First-principles data

compound	space group	method	remark	onset of direct absorption at 1 per μm [eV]	computed onset above band gap [eV]	onset of direct absorption at 10 per μm [eV]	direct absorption at 589 nm [per μm]	efficiency of an ideal solar cell 0.5 μm thick by direct absorption [%]
C24H26N4O14Zn	P-1	r2SCAN+rVV10 shifted to the HSE06 gap	-	3.00	0.01	3.85	0.00	2.9
CdTiSiO₅	C2/c	r2SCAN shifted to the HSE06 gap	-	4.39	0.20	4.71	0.00	0.0
RaCoPoO6	C2	r2SCAN+U shifted to the HSE06 gap	-	3.11	0.05	3.51	0.00	3.4
KSeO₂F	P2₁/m	r2SCAN shifted to the HSE06 gap	-	4.90	0.02	5.04	0.00	0.0
Li₂CdSnBr₆	R3	r2SCAN+rVV10 shifted to the HSE06 gap	-	3.49	0.13	3.57	0.00	1.2
K₂AgMgBr₅	Cmc2₁	r2SCAN+rVV10 shifted to the HSE06 gap	-	4.30	0.16	5.67	0.00	0.0
Cs2CrH5	P4/mmm	r2SCAN shifted to the HSE06 gap	-	3.92	0.37	4.95	0.00	0.1
BaF2	P63/mmc	r2SCAN shifted to the HSE06 gap	-	8.67	0.68	8.94	0.00	0.0
C₁₅H₁₁F₃N₂O₂Pd	Cc	r2SCAN+rVV10 shifted to the HSE06 gap	-	3.66	0.39	3.75	0.00	0.6
Li₄BeBr₆	Cc	r2SCAN+rVV10 shifted to the HSE06 gap	-	6.17	0.12	7.24	0.00	0.0
EuBi(PO₄)₂	I4̄m2	r2SCAN shifted to the HSE06 gap	-	2.85	0.05	3.01	0.00	6.2
Ca₂ZrTiO₆	P2₁/c	r2SCAN shifted to the HSE06 gap	-	4.66	0.08	4.85	0.00	0.0
Na2Ba3(CN2)4	P21/c	r2SCAN shifted to the HSE06 gap	-	5.01	0.44	5.13	0.00	0.0
thomsenolite (NaCaAlF₆·H₂O)	-	r2SCAN shifted to the HSE06 gap	-	9.20	0.10	10.23	0.00	0.0
Cs₄PdAs₂S₈	P1̄	r2SCAN+rVV10 shifted to the HSE06 gap	-	3.08	0.11	3.57	0.00	3.4
C11H11BrN2O2S	P-1	r2SCAN+rVV10 shifted to the HSE06 gap	-	3.83	0.03	3.98	0.00	0.2
BaNdGaO4	P212121	r2SCAN shifted to the HSE06 gap	4f levels left out	5.55	0.07	6.31	0.00	0.0
C6O3N6	P21	r2SCAN+rVV10 shifted to the HSE06 gap	-	3.93	0.18	4.02	0.00	0.1
TlGdP2S6	P21	r2SCAN+rVV10 shifted to the HSE06 gap	-	3.23	0.59	3.99	0.00	2.5
Ga2(SeO3)3	P63/m	r2SCAN shifted to the HSE06 gap	-	5.76	0.09	6.20	0.00	0.0
CN₃SO₂F₃	P2₁/c	r2SCAN+rVV10 shifted to the HSE06 gap	-	6.30	0.08	6.33	0.00	0.0
Cs₃Ba₄(CO₃)₃F₅	P6₃mc	r2SCAN shifted to the HSE06 gap	-	7.03	0.28	8.12	0.00	0.0
Na₃Ca₂AmO₆	C2/m	r2SCAN shifted to the HSE06 gap	-	3.08	0.10	4.51	0.00	3.2
GaAlCr₂O₆	R3	r2SCAN+U shifted to the HSE06 gap	-	4.73	0.12	5.03	0.00	0.0